Simulation summary

Formula; Symmetry; System; Theory; Result
cubic MoCaO3; -; pressurized to 3 GPa; PET-OMAD-S (machine-learned potential); wavenumber of the lowest-lying optical phonon at the Brillouin zone centre (negative if imaginary) -75.80 cm^-1
CdHgO2; R3m; -; GGA-PBEsol; wavenumber of the lowest-lying optical phonon at the Brillouin zone centre (negative if imaginary) 20.70 cm^-1
HgMgLi2; Fm-3m; -; GGA-PBE; wavenumber of the lowest-lying optical phonon at the Brillouin zone centre (negative if imaginary) 117.9 cm^-1
Ga2W3Hf3; R32; -; PET-OMat-S (machine-learned potential); wavenumber of the lowest-lying optical phonon at the Brillouin zone centre (negative if imaginary) 18.45 cm^-1
Cr3Nb2Ti3N8; Pm; -; SevenNet-0 (machine-learned potential); wavenumber of the lowest-lying optical phonon at the Brillouin zone centre (negative if imaginary) 38.09 cm^-1
Ta2CS; R-3m; -2.4% (10-10) biaxial strain; GGA-PBEsol; wavenumber of the lowest-lying optical phonon at the Brillouin zone centre (negative if imaginary) 159.6 cm^-1
PbGe7; Pmm2; -; PET-MAD-S 1.6 (machine-learned potential); wavenumber of the lowest-lying optical phonon at the Brillouin zone centre (negative if imaginary) 44.06 cm^-1
Mg3N2O8; P21/c; -; GGA-PBE; wavenumber of the lowest-lying optical phonon at the Brillouin zone centre (negative if imaginary) 111.5 cm^-1
HfZrS4; P-4m2; -; PET-OMAD-S (machine-learned potential); wavenumber of the lowest-lying optical phonon at the Brillouin zone centre (negative if imaginary) -62.20 cm^-1
rock-salt SrTe; -; +1.5% (001) biaxial strain; GGA-PBEsol; "wavenumber of the lowest-lying optical phonon at the Brillouin zone centre (negative if imaginary) 107.0 cm^-1; orientationally averaged electronic relative permittivity ε_r,∞ 6.136"
Ti3SrBa2O9; Amm2; -; MACE-MPA-0 (machine-learned potential); wavenumber of the lowest-lying optical phonon at the Brillouin zone centre (negative if imaginary) -84.69 cm^-1
Zn2Cd4S5Te; P3m1; pressurized to 2 GPa; PET-OMAD-S (machine-learned potential); wavenumber of the lowest-lying optical phonon at the Brillouin zone centre (negative if imaginary) 21.04 cm^-1
GaAlIn2Sb4; Pm; -; PET-OMat-S (machine-learned potential); wavenumber of the lowest-lying optical phonon at the Brillouin zone centre (negative if imaginary) 32.93 cm^-1
SnZnN2; R3m; -; PET-OMat-S+D3(BJ) (machine-learned potential); wavenumber of the lowest-lying optical phonon at the Brillouin zone centre (negative if imaginary) 92.41 cm^-1
GaSe; -; 2D sheet, uniaxial strain ε_yy = -1.5%, y in-plane and ⊥ shortest lattice vector; GGA-PBE; wavenumber of the lowest-lying optical phonon at the Brillouin zone centre (negative if imaginary) 53.93 cm^-1
GaTlS2; -; 2D sheet; PET-MAD-S 1.6 (machine-learned potential); wavenumber of the lowest-lying optical phonon at the Brillouin zone centre (negative if imaginary) 47.00 cm^-1